At the r2SCAN+rVV10 level, the (100) surface of Rb5GeP3 [Pnma] (ending in Rb over Rb, from the bulk band edges) (remark: The ionisation energy lies outside the usual range, so it may be wrong) shows an E_vac − E_VBM of 1.61 eV. According to HSE06, the (100) monoclinic Mn₃Cd₂O₈ surface [No. 12] (outermost layer Cd, subsurface 4 O, from the bulk band edges) has an E_vac − E_VBM of 5.84 eV. According to r2SCAN+rVV10, the (110) orthorhombic GeSe₂ surface [No. 72] (outermost layer Se, subsurface Se and 2 Ge, from the bulk band edges) has an E_vac − E_VBM of 5.99 eV. According to r2SCAN, the (011) surface of Cu3(AsO4)2 [P-1] (ending in Cu over O, from the bulk band edges) has an E_vac − E_VBM of 6.88 eV. At the HSE06 level, the (001) triclinic C₁₂H₁₂CdI₂N₆ surface [No. 2] (outermost layer I, subsurface Cd, from the bulk band edges) shows an E_vac − E_VBM of 7.04 eV. According to HSE06, the (101) tetragonal Pd₂BaO₃ surface [No. 141] (outermost layer half a layer of Pd, subsurface BaO, from the bulk band edges) has an E_vac − E_VBM of 3.61 eV. According to HSE06, the (001) tetragonal InCuSiTe₄ surface [No. 82] (outermost layer half a layer of Te, subsurface Si, from the bulk band edges) has an E_vac − E_VBM of 5.56 eV. According to r2SCAN+rVV10, the (100) surface of SrBi2Ta2O9 [Cmc21] (ending in O over Bi, from the bulk band edges) has an E_vac − E_VBM of 5.17 eV. According to r2SCAN+U, the (100) tetragonal Mo₂WO₆ surface [No. 136] (outermost layer O, subsurface 2 O, from the bulk band edges) has an E_vac − E_VBM of 6.66 eV. At the HSE06 level, the (010) monoclinic VTiLa₂O₆ surface [No. 14] (outermost layer O, subsurface O and La, from the bulk band edges) shows an E_vac − E_VBM of 3.86 eV. According to HSE06, the (102) surface of Bi2Cu2O2TeSe [P4mm] (ending in Cu over O and Se, from the bulk band edges) has an E_vac − E_VBM of 4.67 eV. According to HSE06, the (11-1) surface of SrLaO2(O2) [Cm] (ending in O over O and SrLa, from the bulk band edges) has an E_vac − E_VBM of 6.77 eV. According to r2SCAN, the (001) surface of Ca2GaRuO6 [P21/c] (ending in 2 O over GaRu, from the bulk band edges) has an E_vac − E_VBM of 6.14 eV. According to r2SCAN, the (20-1) surface of Y4TiO4Se4 [C2/m] (ending in Se over Y, from the bulk band edges) has an E_vac − E_VBM of 5.86 eV. According to r2SCAN, the (10-14) surface of CaSn(BO3)2 [R-3] (ending in O over O and B, from the bulk band edges) has an E_vac − E_VBM of 7.44 eV. At the HSE06 level, the (111) surface of Cs2KFeF6 [Fm-3m] (ending in half a plane of K over Cs, from the bulk band edges) shows an E_vac − E_VBM of 6.30 eV. According to r2SCAN, the (111̄) monoclinic Bi₃AgS₅ surface [No. 12] (outermost layer S, subsurface BiS, from the bulk band edges) has an E_vac − E_VBM of 4.91 eV. At the r2SCAN level, the (110) orthorhombic Cd₂MgS₃ surface [No. 36] (outermost layer MgCdS₂, subsurface MgCdS₂, from the bulk band edges) shows an E_vac − E_VBM of 6.51 eV. According to r2SCAN+rVV10, the (101̄) monoclinic C₁₂H₆KN₄O₂S surface [No. 11] (outermost layer H, subsurface H, C, half a layer of H, C, H, C, CH and N, from the bulk band edges) has an E_vac − E_VBM of 4.03 eV. At the r2SCAN level, the (010) olivine Mn₂GeS₄ surface (outermost layer half a layer of Mn, subsurface S, from the bulk band edges) shows an E_vac − E_VBM of 5.04 eV. According to r2SCAN, the (111̄) monoclinic IrCa₃SrO₆ surface [No. 5] (outermost layer Ca₂O, subsurface O, from the bulk band edges) has an E_vac − E_VBM of 3.16 eV. According to HSE06, the (001) tetragonal Al₂GeTe surface [No. 122] (outermost layer half a layer of Al, subsurface GeTe, from the bulk band edges) has an E_vac − E_VBM of 5.22 eV. At the r2SCAN+U level, the (110) cubic V₂SiO₄ surface [No. 227] (outermost layer half a layer of V, subsurface O, from the bulk band edges) shows an E_vac − E_VBM of 4.51 eV. According to HSE06, the (11-20) surface of ferroelectric LiNbO3 [R3c] (ending in half a plane of O over half a plane of O and O, from the bulk band edges) has an E_vac − E_VBM of 9.23 eV.